Simulation summary

| crystal | symmetry | theory | K$_0$ [GPa] |
|---|---|---|---|
| AgIn$_{12}$Mg$_3$ | P4/mmm | PET-MAD-S 1.6 (machine-learned potential) | 44 |